compound & space group & case & method & result \\
\hline
La4 O15 Sr1 Ti4 & P$\bar{3}$c1 & - & r2SCAN, of the electrons alone, at long wavelengths & RI 2.349; optical anisotropy Δn 0.117 \\
trisodium thioantimonite & P2$_1$3 & - & r2SCAN meta-GGA & effective mass of electrons 1.18 m_0 \\
H1 K2 Nb1 O4 & Cm & - & HSE06 hybrid DFT & computed VBM–CBM gap 3.4 eV \\
Na1 P3 Rb2 Zn3 & P$\bar{6}$2m & - & r2SCAN, of the electrons alone & RI 2.669; optical anisotropy Δn 0.820 \\
Bi1 Na1 P2 Se6 & P2$_1$ & - & r2SCAN+rVV10 & magnetic moment per atom 0.0 μB per atom \\
zinc carbodiimide & I$\bar{4}$m2 & temperature: 300 & Boltzmann equation in PET-MAD (on a structure that the potential relaxed and DFT didn't) & phonon MFP at 50% of cumulative κ$_L$ at 300 K from the Boltzmann transport equation with an MLIP 15.4 nm \\
α-zirconium chloronitride & Pmmn & - & r2SCAN+rVV10 & volumetric mass density 3.96 g/cm³; energy above the lowest-energy combination of other phases 59 meV atom⁻¹; E$_{coh}$ per atom 6.16 eV atom⁻¹ \\
Al1 Pt1 Sr1 & P4/nmm & - & r2SCAN meta-GGA & magnetic moment per atom 0.0 μB per atom \\